DFT results

Crystal  Symmetry  Functional  Result
cubic CsGeCl3  Pm-3m  HSE06  calculated band gap 1.26 eV
Ca₄Sb₃  I4̄3d, no. 220  r²SCAN  volume 30.3 Å³/atom
K2PtAt6  I4/mmm  r²SCAN+rVV10  net moment 0.00 μB/atom
Rb₂Zn₃GaP₄  C222, no. 21  r²SCAN  plasma energy in r2SCAN 2.72 eV; resistivity at 300 K of a square wire 8 nm wide in r2SCAN 58.7 μΩ cm; phonon-limited resistivity at 77 K by Ziman's formula 8.89 μΩ cm; rise of the phonon-limited resistivity with temperature at 300 K in r2SCAN 0.359 % per K; Drude lifetime of the electrons at 300 K in r2SCAN 12.9 fs; ratio of the highest to the lowest resistivity by direction in r2SCAN 72.91
CsYZnTe₃  Cmcm, no. 63  perturbation theory for the dielectric response (r²SCAN)  electronic permittivity behind the polarons 6.07
Ba₅Ac₂Nb₁₆O₄₀  Pm, no. 6  r²SCAN  volume 13.8 Å³/atom
Li3Zn4TaSe8  P-4  r²SCAN  net moment 0.00 μB/atom
rocksaline MgWN₂  -  HSE06  calculated least direct gap 2.42 eV
Rb₂NaInI₆  Fm3̄m, no. 225  r²SCAN+rVV10  density 4.22 g/cm³; energy above competing phases 60 meV/atom; cohesive energy 2.60 eV/atom
1T-palladium ditelluride  -  r²SCAN  resistivity at 300 K of a square wire 8 nm wide in r2SCAN 39.9 μΩ cm
Cs2U2O7  C2/m  r²SCAN  bulk modulus 54 GPa; shear modulus 21 GPa; Young's modulus 56 GPa
Cs₅KAs₂  P4/mmm, no. 123  r²SCAN+rVV10  calculated band gap 0.71 eV
LiOsP  P4/nmm, no. 129  r²SCAN  calculated band gap 0.00 eV
LaAuSiH  P-3m1  r²SCAN  net moment 0.00 μB/atom
Ag₂CdTeI₂  Imm2, no. 44  r²SCAN  electronic permittivity by r2SCAN 5.61
TiReTc  P3m1, no. 156  r²SCAN  width of the hyperbolic range of photon energy 0.00 eV; chroma C* 2; lightness L* 83; redness a* 0.00; yellowness b* 2; least plasma energy over polarisations 4.41 eV